compound, case, theory, remark, result
NH3 adsorbed on bare Ru(10-10), "coverage 1.09 per nm², intact", vdW-DF2, the same calculation in r2SCAN+rVV10 missed its lab check, "energy of adsorption, negative when adsorption is favorable -0.99 eV"
"CHF3 on unpassivated, bare Co(0001)", "coverage 1.19 per nm², intact", r2SCAN+rVV10, this method missed its lab check, "energy of adsorption, negative when adsorption is favorable -0.24 eV"
Si(OEt)4 adsorbed on bare RuAl(110), "coverage 1.00 per nm², intact", r2SCAN+rVV10, "this method missed its lab check; at best metastable, as a reacted form is lower in r2SCAN+rVV10", "energy of adsorption, negative when adsorption is favorable -2.06 eV"
"PH3 on the rutile SnO2(110) facet, hydroxylated with 4.7 terminal and 4.7 bridging OH per nm²", "coverage 0.78 per nm², intact", ωB97M-V//r2SCAN+rVV10, not checked against measurements; depends on the slab's thickness, "energy of adsorption, negative when adsorption is favorable -0.28 eV"
Si(100)-(2×1) with one Cl on each dimer atom and adsorbed PH3, "coverage 0.85 per nm², intact", RPBE-D3//r2SCAN+rVV10, not checked against measurements, "energy of adsorption, negative when adsorption is favorable -0.14 eV"
Hf(NEtMe)4 adsorbed on β-Si3N4(0001) with 6.0 F and 6.0 NH per nm², "coverage 0.67 per nm², intact", r2SCAN+rVV10, not checked against measurements, "energy of adsorption, negative when adsorption is favorable -0.77 eV"
"1,3-dimethylimidazol-2-ylidene adsorbed on amorphous SiO2 with 2.1 OSiMe3 and 2.1 OH per nm²", "coverage 0.69 per nm², intact", HSE06-D3//r2SCAN+rVV10, "not checked against measurements; distant slab atoms move, so it may depend on the cell's size; one small patch, and a learned potential made the glass; the surface is metastable, as it has a lower form; at best metastable, as a reacted form is lower in r2SCAN+rVV10; a bond of the surface opens", "energy of adsorption, negative when adsorption is favorable -0.70 eV"
pyrrole adsorbed on bare Cu(111), "coverage 1.14 per nm², intact", r2SCAN+rVV10, this method missed its lab check, "energy of adsorption, negative when adsorption is favorable -0.89 eV"
Cl on the clean (001) surface of monoclinic ZrO2, coverage 0.93 per nm², HSE06-D3//r2SCAN+rVV10, "not checked against measurements; the surface is metastable, as it has a lower form; a bond of the surface opens", "energy of adsorption, negative when adsorption is favorable -2.27 eV; adsorption energy relative to ½ Cl2 -0.96 eV"
"GaEt3 adsorbed on a free monolayer of MoS2, with one top S in 16 missing", "coverage 0.72 per nm², intact", RPBE-D3//r2SCAN+rVV10, not checked against measurements, "energy of adsorption, negative when adsorption is favorable -0.83 eV"
SiHF3 adsorbed on Si-terminated tetragonal MoSi2(112), -, rev-vdW-DF2, this method missed its lab check, "E_ad (negative = bound) -0.23 eV; formation energy relative to HF(g), SiH4(g) and H2(g) -4.14 eV"
CH3NC(CH3)NCH2 adsorbed on Al/Sc-terminated Al3Sc(111) precovered with 12.1 N per nm², 1.16 nm² cell, r2SCAN+rVV10//rev-vdW-DF2, the same calculation in rev-vdW-DF2 missed its lab check on clean surfaces; the surface itself rearranges; the layer has a lower arrangement that the search missed; may include a further rebuilding of the surface, E_ad (negative = bound) -4.85 eV; adsorption energy penalty vs. the clean surface (positive = weaker binding) -1.53 eV